Task: estimate the r²SCAN result for B6PBi3Sb2 [P3m1, No. 156] (uniaxial strain ε = +2.4% along [1-100]).
Answer: mean strain normal to the load axis -0.384 %

Task: estimate the r²SCAN result for SnC [P63mc, No. 186] (uniaxial strain ε = -0.8% along [11-20]).
Answer: mean strain normal to the load axis 0.163 %

Q: What does r²SCAN give for Y3RuSn3Ge2 [P-62m, No. 189] (uniaxial strain ε = -0.75% along [1-100])?
A: The mean strain normal to the load axis is 0.602 %.

Q: What does HSE06 give for Cd6S5Te [R3, No. 146] (uniaxial strain ε = -0.5% along [1-100])?
A: The mean strain normal to the load axis is 0.173 %.

Q: What does r²SCAN give for PdNiSn4 [P4/mmm, No. 123] (uniaxial strain ε = +0.75% along [001])?
A: The mean strain normal to the load axis is -0.232 %.

Q: What does r²SCAN give for In3Ag2Co2Sb3 [P3m1, No. 156] (uniaxial strain ε = -3.6% along [1-100])?
A: The mean strain normal to the load axis is 1.508 %.

Task: estimate the r²SCAN result for Au3Cd [I4/mmm, No. 139] (uniaxial strain ε = -2% along [110]).
Answer: mean strain normal to the load axis 0.823 %

Q: What does HSE06+D3 give for β-acetonitrile (C2H3N) (uniaxial strain ε = +3% along [010])?
A: The mean strain normal to the load axis is -0.819 %.

Task: estimate the GGA-PBEsol result for FeCo8 [I4/mmm] (-1% uniaxial strain along [110]).
Answer: mean strain normal to the load axis 0.382 %

Q: What does GGA-PBEsol give for LaCr2Si2 [I4/mmm] (+1.6% uniaxial strain along [110])?
A: The mean strain normal to the load axis is -0.364 %.

Q: What does r²SCAN give for ordered Ba3Si0.5Ge0.5O [I-42m, No. 121] (uniaxial strain ε = -1.5% along [110])?
A: The mean strain normal to the load axis is 0.352 %.

Q: What does r²SCAN give for MAX-phase Zr2InN (uniaxial strain ε = +0.5% along [0001])?
A: The mean strain normal to the load axis is -0.154 %.

Task: estimate the r²SCAN result for Nb2Mo2CN3 [P3m1, No. 156] (uniaxial strain ε = +2.4% along [0001]).
Answer: mean strain normal to the load axis -0.592 %

Task: estimate the GGA-PBEsol result for NaSn2As2 [R-3m, No. 166] (uniaxial strain ε = -0.75% along [1-100]).
Answer: mean strain normal to the load axis 0.236 %

Q: What does r²SCAN give for ilmenite-type CuVO3 [R-3] (+4.5% uniaxial strain along [0001])?
A: The mean strain normal to the load axis is -0.962 %.

Task: estimate the HSE06 result for chalcopyrite CdSiAs2 (uniaxial strain ε = -1% along [001]).
Answer: mean strain normal to the load axis 0.353 %

Task: estimate the r²SCAN result for ordered Ba0.75Sr0.25Mg [P4/mmm, No. 123] (uniaxial strain ε = +3% along [001]).
Answer: mean strain normal to the load axis -1.328 %

Q: What does r²SCAN give for TiIr [P4/mmm, No. 123] (uniaxial strain ε = -0.8% along [110])?
A: The mean strain normal to the load axis is 0.300 %.

Q: What does r²SCAN give for MgHf4N5 [I4/m, No. 87] (uniaxial strain ε = -0.75% along [001])?
A: The mean strain normal to the load axis is 0.130 %.

Task: estimate the r²SCAN result for Mo3Cr2 [P4/mmm, No. 123] (uniaxial strain ε = -1.2% along [001]).
Answer: mean strain normal to the load axis 0.307 %

Task: estimate the r²SCAN result for Mg2Ti4CN [P-3m1, No. 164] (uniaxial strain ε = -2% along [0001]).
Answer: mean strain normal to the load axis 0.207 %

Q: What does HSE06+D3 give for rhombohedral WS2 (uniaxial strain ε = +1.5% along [1-100])?
A: The mean strain normal to the load axis is -0.352 %.

Task: estimate the r²SCAN result for Y5N [R-3m, No. 166] (uniaxial strain ε = -1.5% along [1-100]).
Answer: mean strain normal to the load axis 0.361 %

Q: What does r²SCAN give for TiNb2Mn3 [P4/mmm, No. 123] (uniaxial strain ε = +2.4% along [001])?
A: The mean strain normal to the load axis is -0.477 %.

Q: What does HSE06 give for beta-TeO3 (uniaxial strain ε = -0.8% along [0001])?
A: The mean strain normal to the load axis is 0.361 %.

Q: What does r²SCAN give for W6Cu7 [R-3m, No. 166] (uniaxial strain ε = +3% along [1-100])?
A: The mean strain normal to the load axis is -0.999 %.

Task: estimate the GGA-PBEsol result for 4H-ZnS [P63mc, No. 186] (uniaxial strain ε = +2% along [0001]).
Answer: mean strain normal to the load axis -0.481 %

Task: estimate the HSE06 result for stannite-type CuMn2InSe4 [I-42m] (-1% uniaxial strain along [110]).
Answer: mean strain normal to the load axis 0.319 %

Q: What does r²SCAN give for ordered InSb0.5As0.5 [P-4m2, No. 115] (uniaxial strain ε = -1% along [110])?
A: The mean strain normal to the load axis is 0.380 %.

Q: What does GGA-PBEsol give for Pt3Ni [P4/mmm] (+0.8% uniaxial strain along [001])?
A: The mean strain normal to the load axis is -0.283 %.

Task: estimate the r²SCAN result for Sr3Ge2O7 [I4/mmm] (-1.5% uniaxial strain along [110]).
Answer: mean strain normal to the load axis 0.306 %

Task: estimate the r²SCAN result for NbCo2NiSi5 [P3m1, No. 156] (uniaxial strain ε = +1.5% along [1-100]).
Answer: mean strain normal to the load axis -0.427 %